We ran r2SCAN ΔSCF on an N atom (bonded to 5 Ta at 2.02 to 2.46 Å; 3.5 Å from the defect's centre; in the electrode's outer plane) at Al on Hf's site (3.2 Å into the monoclinic HfO2(001) from the electrode's outer plane) in a stack of monoclinic HfO2(001) between TaN(001) electrodes (remark: atoms' shifts narrowly missed their lab check; one small model of the interface; the stack has a lower, rebuilt form; includes a wider rearrangement of the stack; atoms move off their sites) and found that its core-level N 1s binding energy (from the Fermi level, calibrated to one measured line) is 397.69 eV and its core-level N 1s binding-energy shift (relative to the mean line inside the electrode without the defect) is -0.02 eV.

We ran r2SCAN ΔSCF on a Ga atom (with a share of the trapped electrons; neighbours O at 1.90, 1.92 and 1.92 Å; nearest metal Ga at 3.08 Å; 1.56 Å from the defect) at an O vacancy with one H 2.6 Å away (charge -1; as H on metal; the missing O was bonded to 2 In and 1 Ga; the metals nearest to the vacant site are Ga at 1.6 Å, In at 1.9 Å, In at 2.0 Å, Ga at 3.6 Å and In at 3.7 Å) in a-In-Ga-O (cation ratio In:Ga = 1:1) (remark: not checked against measurements; a learned potential made the glass; metals trap two of the electrons, and in HSE06 such forms are almost never as stable as charge +1; without the cell's charged background, about 0.2 eV higher per unit of positive charge) and found that its core-level Ga 2p binding-energy shift (relative to its element's mean in the defect-free film) is -0.70 eV.